| Formula | Theory | Nearest surface Ir distance from adsorbate C [angstrom] | Nearest surface Ir distance from adsorbate O [angstrom] | Longest carbon-carbon bond length in the adsorbate [angstrom] | Internal C-O bond length of the adsorbate [angstrom] |
|---|---|---|---|---|---|
| CCHCH2CHCCHCH2CO on Ir(111) | rev-vdW-DF2 | 1.97 | 2.20 | 1.53 | 1.27 |